Simulation summary

formula  space group  method  remark  result
NiIrSi₂  Pmn2₁  DFT (LDA)  -  density of states within about 0.4 eV of the Fermi level 0.213 states/eV per atom
AuInSn₂  P4/mmm  DFT-r2SCAN  doubtful  mean Fermi velocity 9.245 10⁵ m/s